DFT results

GeSi2N4 in Imma, #74 | rev-vdW-DF2 | calculated lowest direct band-gap energy E_dir: 1.940 eV